DFT results

rock-salt CdS (Fm-3m) (+1.5% uniaxial deformation along [001]) was studied in PET-OMAD-S (machine-learned potential), where its frequency of the lowest Γ-point optical mode (negative values denote imaginary frequencies) equals 111.3 1/cm.